Simulation summary

optB88-vdW on rev-vdW-DF2 geometries run on clean Rh(111), ordered monolayer of the phosphonic acid C10H6F17O3P (R-PO(OH)2 → RPO3H* + ½ H2, R = 1H,1H,2H,2H-perfluorodecyl) (remark: not checked against measurements; a small difference, which magnifies errors) finished: differential reaction energy per molecule from 2.30 to 2.68 molecules/nm² (negative = favorable) = -3.7 eV, differential reaction energy per molecule from 2.68 to 3.22 molecules/nm² (negative = favorable) = -3.1 eV
rev-vdW-DF2 run on SiO2(101) (α-cristobalite, 4.9 single silanols/nm²), band of the antisymmetric C-H stretch of CH3 bonded to Si (4 modes per cell) at the reacting site after the step O-H* + SiMe3(NC4H8) → O-SiMe2(NC4H8)* + CH4, cell area 1.6 nm² (remark: such values missed their lab check in r2SCAN+rVV10; the product may have lower forms) finished: intensity-weighted band center in the harmonic approximation = 3017 cm⁻¹
r2SCAN on r2SCAN+rVV10 geometries run on Si(100)-(2×1), with one F on each dimer atom, surface Si atom (bonded to 3 Si, and to N of the adsorbate; 1.4 Å below the adsorbate-free surface's top heavy atom) beside reacted HfCp(NMe2)3 (split into C9H17FHfN2 (with F from the slab, with no bond to the surface) and C2H6N (on Si)), coverage 0.85 per nm² (remark: other products may be lower; less sure, as electrons probably drifted into a level that the hole pulls down) finished: q_Bader(Si) with the core hole (hole charge included) = -0.21 e
HSE06 hybrid DFT run on β-Si3N4, C atom occupying a Si lattice site complexed with a Ge atom occupying a Si lattice site, lowest formation energy configuration for each q (remark: not checked against measurements) finished: formation energy change ΔE_form of the defect in charge state 0 for a -1.5% hydrostatic change in cell volume = -179 meV, formation energy change ΔE_form of the defect in charge state 0 for a +1.5% hydrostatic change in cell volume = 172 meV, formation energy at -2% (001) biaxial strain relative to the unstrained crystal, q = 0 = -384 meV, formation energy at +2% (001) biaxial strain relative to the unstrained crystal, q = 0 = 330 meV, strain-induced shift in formation energy for the lowest-energy defect orientation, uniaxial stress along [100], -1% strain, q = 0 = -65 meV, strain-induced shift in formation energy for the lowest-energy defect orientation, uniaxial stress along [100], +1% strain, q = 0 = 38 meV
r2SCAN on rescaled RPBE geometries run on Co (space group Fm-3m), P–vacancy complex, ferromagnetic host with equilibrated vacancies, in 1 bar PH3 + 1 bar H2, compound phases excluded (remark: not checked against measurements; this functional tends to overestimate metals' moments; beyond the dilute limit, so only a formal value) finished: common logarithm of the equilibrium P-to-host atom ratio in solid solution at 100 °C = 4.1, common logarithm of the equilibrium P-to-host atom ratio in solid solution at 400 °C = 3.0, common logarithm of the equilibrium P-to-host atom ratio in solid solution at 800 °C = 2.6
binary-encounter-Bethe (BEB) theory on G0W0 levels//ωB97X-D3(BJ) run on gaseous MnOBr, name: bromooxomanganese (remark: not checked against measurements; spin-contaminated) finished: total ionisation cross section σ_ion for 12 eV electrons = 0.362 Å², total ionisation cross section σ_ion for 15 eV electrons = 1.69 Å², total ionisation cross section σ_ion for 20 eV electrons = 3.82 Å², total ionisation cross section σ_ion for 30 eV electrons = 6.50 Å², total ionisation cross section σ_ion for 50 eV electrons = 8.65 Å², total ionisation cross section σ_ion for 70 eV electrons = 9.14 Å²
RPBE//r2SCAN+rVV10 run on fluorinated α-Al2O3(0001), with 10.2 F per nm², reaction Al* + PEt3(g) → Al(PEt3)* at a top Al atom (originally bonded to 3 F and 3 O), in a rebuilt form of the surface, 1.37 nm² cell (remark: not checked against measurements; the surface has many rebuilt forms, and lower ones may exist) finished: ΔE_rxn for the ligand-uptake step = -0.92 eV
r2SCAN ΔSCF on r2SCAN+rVV10 geometries run on bare Ti(0001), O atom (in CH3O; bonded to C, and to 3 Ti of the surface) of reacted MeOH (split into CH3O (on Ti) and H (on Ti)), coverage 0.84 per nm² (remark: not checked against measurements; other products may be lower) finished: core-level O 1s binding-energy shift (relative to O bonded to H and C in gaseous MeOH, after adding the adsorbate-free surface's work function) = -2.12 eV, initial-state part of the O 1s shift (relative to O bonded to H and C in gaseous MeOH, after adding the adsorbate-free surface's work function) = 2.19 eV, final-state (screening) part of the O 1s shift (relative to O bonded to H and C in gaseous MeOH, after adding the adsorbate-free surface's work function) = -4.31 eV